First-principles data

1. orthorhombic ZrGeTeSe3 (Cmc21): HSE calculated band gap 0.89 eV
2. tetragonal MgInAlSe4 (I-4): r2SCAN+rVV10 shifted to the HSE06 gap absorption threshold for vertical transitions at α = 1 μm⁻¹ 2.94 eV, calculated absorption threshold measured from the band-gap energy 0.05 eV, absorption threshold for vertical transitions at α = 10 μm⁻¹ 3.62 eV, 589 nm absorption coefficient due to k-conserving transitions 0.00 per μm, ideal solar conversion efficiency of a 0.5 micron thick PV cell without phonon-assisted absorption 5.2 %
3. tetragonal La2MgPd4Sb3 (P-4m2): r²SCAN volume 22.4 A^3/atom
4. monoclinic HfZr3Pd4 (Pm): r²SCAN ħω_p 2.82 eV, √⟨v_F²⟩ 2.76 ×10⁵ m/s, ρ·λ 18.6 ×10⁻¹⁶ Ω m², min. plasma freq. 2.62 eV, maximum plasma frequency 3.13 eV, ρλ product along the best axis 15.4 ×10⁻¹⁶ Ω m²